formula & space group & system & functional & remark & result \\
\hline
aqueous-phase scission of the germanium–silicon bond in Ge(OH)F$_{2}$-SiH$_{3}$ (a molecular model for SiGe) by HF & - & 3 further explicit waters, etchant at 1 mol/L, associative path & ωB97M-V/SMD//B3LYP-D4 & this method missed its lab check; in ωB97M-V/SMD it lies below a neighboring minimum, so is no barrier from that side & G$_{rel}$ of the Ge–F bond-forming, H-transfer transition state TS1 (25 °C, zero at separated reactants) 22.0 kJ/mol \\
aqueous cleavage of the Si-O bond of Si-OH at a corner of the cage Si4O6, whose other corners bear H (a cluster model of SiO2) by water (helped by H3PO4) & - & 3 further explicit waters, etchant at 1 mol/L, associative path & LC-ωPBE-D3(BJ)/SMD//B3LYP-D4 & this method missed its lab check; in ωB97M-V/SMD it lies below a neighboring minimum, so is no barrier from that side; a structure keeps a stray imaginary mode & Gibbs energy ΔG at 25 °C of transition state 2 (2 hydrogen transfers) referenced to infinitely separated reactants 48.7 kJ/mol \\
amorphous In-Ga-Zn oxide (In:Ga:Zn = 10:1:1) & - & 6 Zn atoms, defect-free, quenched sample 5 & r²SCAN & not checked against measurements; a learned potential made the glass & σ of the initial-state Zn 1s CLS over atoms 0.25 eV; minimum initial-state Zn 1s binding energy shift relative to the mean -0.36 eV; initial-state E$_{B}$,max − ⟨E$_{B}$⟩ for the Zn 1s level of these atoms 0.33 eV \\
native N atom near the interface of Si$_{3}$N$_{4}$ on Si(001) & - & 2.3 Å into the amorphous Si3N4 from interface 2, total charge +1, reaction: H in a bond of the channel → H on the interface's N & r²SCAN & one path at one site in one model; not checked against measurements & forward reaction barrier 2.16 eV; E$_{a}$,rev 1.85 eV; reaction energy, ΔE 0.31 eV \\
clean aluminum (111) surface & - & ordered monolayer of the phosphonic acid C12H24F3O3P (R-PO(OH)2 → RPO3H* + ½ H2, R = 12,12,12-trifluorododecyl), 4.84 molecules per nm², 1 per cell & optB88-vdW on rev-vdW-DF2 geometries & not checked against measurements; noisy by about 0.05 eV & bare-substrate work function 4.26 eV \\
Co(CH$_{2}$CHCH$_{2}$)(CO)$_{3}$* on Co/Si-terminated CoSi(100) with Si* preadsorbed at 14.1 nm⁻² & - & 1.56 nm² cell & RPBE//rev-vdW-DF2 & the same calculation in rev-vdW-DF2 missed its lab check on clean surfaces; the surface itself rearranges & E$_{ads}$ (negative if bound) 0.49 eV \\
monoclinic HfO2 & P21/c & Al on Hf's site next to Sn on Hf's site, charge 0, spin 1/2, about C1 symmetry, nucleus: Al with 6 O at 1.85 to 2.11 Å, part of the defect, 2.11 Å from the atom with the most spin & PBEsol on HSE06 geometries & a lower, rearranged state exists; the isotropic part lacks core polarization & ²⁷Al Fermi contact coupling A$_{iso}$ -15.3 MHz; ²⁷Al dipolar hyperfine coupling b (A$_{∥}$ = a$_{iso}$ + 2b) 0.48 MHz \\
a-In-Zn-O (cation ratio In:Zn = 1:5) & - & O atom (bonded to 1 In and 3 Zn at 1.98 to 2.13 Å) (the lower in coupling of 2 such), defect-free, quenched sample 6 & r2SCAN with semicore states & such values missed their lab check; a learned potential made the glass; the sign means little, as η is near 1 & ¹⁷O quadrupolar coupling constant C_Q 1.03 MHz \\
near-interface O vacancy in Al$_{2}$SiO$_{5}$/GaN(0001) & - & 2.6 Å into the amorphous Al2SiO5 from interface 1, the Ga face, (0001), of GaN against Al2SiO5, at a site bonded to 2 Si, Fermi level at the VBM of GaN, against O2 molecules & r²SCAN & one site in one model; a nearby site is lower; a lower state of another sort isn't counted; not checked against measurements & formation energy (q = 0) 5.65 eV \\
TaI$_{5}$ adsorbed on Al-terminated Al$_{3}$Ta(110) precovered with 5.7 I per nm² & - & 1.4 nm² cell & rev-vdW-DF2 & - & maximum Ta–I bond distance in the adsorbate 2.73 angstrom \\
water-induced Si–O bond scission in aqueous Si(OH)$_{3}$-OSi(OH)$_{3}$ (a molecular model of SiO$_{2}$) & - & 6 further explicit waters, in pure water, associative path & ωB97M-V/C-PCM//B3LYP-D4 & this method missed its lab check; in ωB97M-V/SMD it lies below a neighboring minimum, so is no barrier from that side & Gibbs free energy of the first transition state (Si-O bond formation) relative to the separated reactants at 25 °C 41.7 kJ/mol; TS2 free energy referenced to the free reactants (H-transfer step, T = 25 °C) 63.0 kJ/mol; G(TS3, H transfer) − G(isolated reactants) at 25 °C 61.2 kJ/mol; Gibbs free energy change at 25 °C on going from the separated reactants to transition state 4 (breaking of the Si-O bond) 54.6 kJ/mol \\
AlN (aluminum nitride) & - & complex of Sc at the Al position and Y at the Al position, charge -1, spin 1/2, about C1 symmetry, nucleus: Al with 4 N at 1.83 to 1.91 Å, 3.13 Å from the atom with the most spin & PBEsol on HSE06 geometries & - & ²⁷Al quadrupolar coupling constant 3.56 MHz; Voronoi atomic spin population ρ 0.007 electrons \\
wet-etch reaction in which aqueous HF$_{2}$⁻ breaks the Si-Si bond of silicon modeled as a Si(SiH$_{3}$)F$_{2}$-SiH$_{3}$ cluster & - & 6 further explicit waters, etchant at 1 mol/L, associative path & LC-ωPBE-D3(BJ)/SMD//B3LYP-D4 & this method missed its lab check & G(reactant complex) − G(separated reactants) at 25 °C 22.7 kJ/mol; Gibbs free energy of the first transition state (Si-F bond formation) relative to the separated reactants at 25 °C 26.2 kJ/mol; ΔG(INT1, adduct) at 25 °C relative to separated reactants 2.7 kJ/mol; ΔG$_{TS2}$ (Si-F bond forming + H transfer, T = 25 °C, relative to the free reactants) 40.0 kJ/mol; ΔG(separated reactants → adduct Int2) at 25 °C 17.0 kJ/mol; relative free energy ΔG of the bond-cleaved intermediate Int3 bearing a new group on the centre at 25 °C (separated reactants taken as zero) 46.8 kJ/mol \\
cubic diamond (carbon) & - & substitutional Ag atom, charge +1, spin 1, about C3v symmetry, nucleus: C with 4 C at 1.53 to 1.56 Å, 2.55 Å from the atom with the most spin, mean of 3 alike & PBEsol on HSE06 geometries & - & isotropic HFCC for ¹³C 4.92 MHz; b(¹³C) (where A∥ = a + 2b) -0.51 MHz; Voronoi atomic spin population ρ 0.015 electrons \\
HfZrO$_{4}$ (HZO) & #7 & oxygen–zirconium divacancy, on the O site with 1 Hf + 2 Zr neighbours at a mean 2.11 Å, net spin 0 μB at charge 0 and 1 μB at charge -1 & DD-r2SCAN & one charge is never the lowest (negative U); the carrier changes its orbital on the way; from an extrapolated curve; such barriers missed their lab check, and real ones can be far lower & electron capture barrier from Marcus theory (initial charge state 0) 0.04 eV \\
SiCl3OC(CH3)(CHC(CH3)(O)) adsorbed on Sc/Si-terminated ScSi(010) (axes c < a < b) & - & - & rev-vdW-DF2 & a lower, chelated state may have been missed & ΔZPE of adsorption -0.07 eV; adsorbate net charge from Bader charge analysis -1.55 e; work-function difference between the surface with and without the adsorbate, one adsorbate per 1.6 nm² 0.17 eV; highest harmonic wavenumber of the adsorbate 3040 1/cm \\
NO adsorbed on GaN(0001) with NH$_{2}$ on 3/4 of the top Ga atoms and NH$_{3}$ on the remaining 1/4 & - & coverage 0.95 per nm², intact & r2SCAN+rVV10 & the slab has an unscreened polarization field & distortion energy of the surface on adsorption 0.02 eV; adsorbate deformation energy 0.00 eV; ΔE$_{int}$ of the deformed adsorbate and slab -0.24 eV; nonlocal dispersion contribution to the adsorption energy -0.09 eV; ΔZPE of adsorption 0.02 eV; highest harmonic vibrational frequency of the adsorbate 1868 1/cm \\
V_In + 2 H near the a-HfO$_{2}$/a-In$_{2}$O$_{3}$ interface & - & 0.8 Å into the amorphous In2O3 from interface 1 & HISS & one site in one model; shallow levels aren't counted; includes a wider rearrangement of the stack & equilibrium trap charge state with E$_{F}$ at E$_{v}$ of a-In$_{2}$O$_{3}$ 4 e; q(E$_{F}$ = E$_{CBM}$), a-In$_{2}$O$_{3}$ -1 e \\
amorphous In$_{2}$O$_{3}$ (a-In$_{2}$O$_{3}$) & - & In atom (with a share of the trapped electrons; neighbours O at 2.08, 2.20, 2.23 and 2.27 Å; nearest metal In at 3.09 Å; 1.98 Å from the defect) at an O vacancy (charge 0; the missing O was bonded to 4 In; nearest metals In at 1.7 Å, In at 2.0 Å, In at 2.3 Å, In at 2.7 Å and In at 3.4 Å) & r²SCAN & a learned potential made the glass & increase in s-electron count within the atomic sphere relative to the same atom without the defect 0.08 \\
hydroxylated anatase TiO2(001), with 4.7 terminal OH per nm² & - & Si atom (in C7H18NSi, which has no bond to the surface; bonded to N and 3 C) of reacted trimethyl(pyrrolidino)silane (turned into C7H18NSi (with H from the slab, with no bond to the surface)), coverage 0.78 per nm² & HSE06 ΔSCF on r2SCAN+rVV10 geometries & its lab check passed, but had no case like this; the real surface's full reconstruction is left out; other products may be lower & Si 2p3/2 binding energy (referenced to the vacuum level of the adsorbate-free surface, calibrated to one measured line) 107.37 eV \\
CH$_{3}$OH(ads) → CH$_{3}$O(ads) + H(ads) on Mo(110) at a N(CH$_{3}$)$_{2}$ precoverage of 4.5 nm⁻² & - & 1.12 nm² cell & optB88-vdW//rev-vdW-DF2 & the same calculation in rev-vdW-DF2 missed its lab check on clean surfaces' barriers; the layer rearranges into a higher form than its reference, and a lower one may exist & forward barrier E$_{a}$,fwd, referenced to the adsorbed reactant 0.26 eV; reverse activation barrier from the separately adsorbed products 1.95 eV \\
reaction [Al(CH3)2Cl]2(g) + 1/3 [CuI]3(g) → Cu(s) + Al(CH3)2I(g) + Al(CH3)Cl2(g) + CH3(g) & - & - & optB88-vdW//rev-vdW-DF2 & this method missed its lab check, putting depositions too far uphill & ZPE-uncorrected reaction energy (electronic energies only) 2.34 eV; ΔG$_{rxn}$ (200 °C, each gas at 1 bar) 0.90 eV; ΔG$_{rxn}$ (300 °C, each gas at 1 bar) 0.64 eV; ΔG$_{rxn}$ (400 °C, each gas at 1 bar) 0.37 eV \\
amorphous InGaZnO_x (In/Ga/Zn molar ratio 4/1/1) & - & In atom (bonded to 5 O; 3.91 Å from the defect) at interstitial H (charge +1; as a hydroxyl; nearest metals Ga at 2.7 Å, In at 2.7 Å, In at 2.8 Å, In at 2.9 Å and In at 3.0 Å) & LAK on r2SCAN geometries & such values missed their lab check, which had only other elements; a learned potential made the glass; includes a lasting rearrangement of the glass & ¹¹⁵In quadrupolar coupling constant C_Q -357 MHz \\
α-cristobalite SiO$_{2}$(101) surface with 4.9 single silanols/nm² & - & etch step (*O)3SiF + HCl(g) + H2O(g) → (*O)2SiClF + *OH + H2O(g) (HCl breaking the Si-O back bond, with H2O as the proton's relay), 1.63 nm² cell & r2SCAN+rVV10 & not checked against measurements; a proton is already shared or passed in the adsorbed state & E(slab with both reactants co-adsorbed) − E(slab) − ΣE(isolated molecules) -1.41 eV \\